Calculated properties

Q: What does LAK on r2SCAN geometries give for an In atom (bonded to 5 O; 3.84 Å from the defect) at interstitial H (charge -1; as H on metal; nearest metals Zn at 1.7 Å, In at 1.8 Å, In at 2.8 Å, Ga at 3.3 Å and Zn at 3.5 Å) in amorphous InGaZnO4 (cooled at 3 K/ps) (remark: such values missed their lab check, which had only other elements; a learned potential made the glass; usually not the lowest form at this charge)?
A: The ¹¹⁵In C_Q is -271 MHz.